Simulation summary

formula & space group & system & functional & remark & result \\
\hline
Fe2Co2MnNi & P4/mmm & - & MACE-MPA-0 (machine-learned potential) & - & single-crystal elastic constant C44 128.0 GPa \\
ordered GaP0.5Sb0.5 & R3m & - & GGA-PBE & - & average DOS within approximately ±0.4 eV of the Fermi level 0.068 states/eV per atom \\
ZrGeO4 & Cmmm & - & SevenNet-l3i5+D3(BJ) (machine-learned potential) & - & lowest Γ-point phonon frequency excluding acoustic modes (imaginary reported as negative) 129.1 cm⁻¹ \\
Sr2TiMnO6 & Fm-3m & +1.8% shear strain between [001] and [110] & DFT-LDA & - & maximum local spin moment 2.497 μB; strain-induced change in total energy 1.371 meV atom⁻¹; shear component of the stress tensor 2.238 GPa \\
Ni3Pd & Fm-3m & - & GGA-PBE & without LO-TO splitting & maximum zone-center phonon frequency (no LO-TO splitting) 226 cm⁻¹ \\
BaSnNb2O6 & P4/mmm & - & GGA-PBEsol & - & a 4.054 Å; unit-cell parameter c 8.092 Å; mass per unit volume 6.714 g/cm³; average nearest-neighbor distance ⟨dNN⟩ 2.187 Å; minimum first-shell coordination distance d_min of Sn 2.844 Å; longest Sn–X distance (X = first-shell neighbor) 2.867 Å \\
α-V2O5 & Pmmn & +3% biaxial strain in the (100) plane & SevenNet-0 (machine-learned potential) & doubtful: it relaxed to a cell whose proportions differ from the given one's by over 8% & strain-induced change in total energy 4.957 meV atom⁻¹; mean in-plane stress (negative in compression) 1.799 GPa \\
CaFeO2 & P4/mmm & - & LAK & - & average DOS within approximately ±0.2 eV of the Fermi level 0.256 states/eV per atom; mean Fermi velocity ⟨vF⟩ 4.054 10⁵ m/s; spin polarization near EF -62.75 %; maximum local spin moment 3.428 μB \\
CdAuSb & P4/nmm & - & DFT-LDA & - & mass per unit volume 9.947 g/cm³; average nearest-neighbor distance ⟨dNN⟩ 2.795 Å; a 5.077 Å; unit-cell parameter c 5.586 Å; average of the 10 shortest interatomic distances from the Cd site 3.197 Å \\
ZrTiS4 & I-4m2 & - & MS2 & - & calculated VBM–CBM gap 0.00 eV \\
Co7Si4 & P-6m2 & spins alternating (11-20) planes & GGA-PBE & - & net magnetization 0.00 μB per atom \\
ordered CdSe0.5Te0.5 & R3m & +2% biaxial strain in the (0001) plane & PBE+D3(BJ) & without LO-TO splitting & maximum zone-center phonon frequency (no LO-TO splitting) 174 cm⁻¹ \\